Simulation summary

CuPt6Cr (space group Fm-3m), 2 GPa
functional: GGA-PBEsol
remark: doubtful
density of states N(E) averaged over approximately E_F ± 0.2 eV: 1.116 states/eV per atom